Calculated properties

When phosphorus substituting for selenium (7-fold site) in monoclinic Rb₂SrSn₂Se₄ (C2/m, #12) (1/12 substitution) is calculated with HSE06, the calculated gap between filled and empty levels is 0.000 eV. When monoclinic TaSn₂S₃TeSe₂ (Cm, #8) is calculated with MVS, the calculated band gap is 0.0 eV. When cadmium substituting for zinc (12-fold site) in monoclinic Mg₇YZn₅ (C2, #5) (1/10 substitution) is calculated with PBEsol, the density of states within about 0.4 eV of the Fermi level is 0.335 states/eV per atom. When a (101)-oriented tetragonal HgGa₂Po₄ surface (I4̄2m, #121) (16.5 Å thick film) is calculated with r2SCAN, the surface energy is 0.3 J/m2.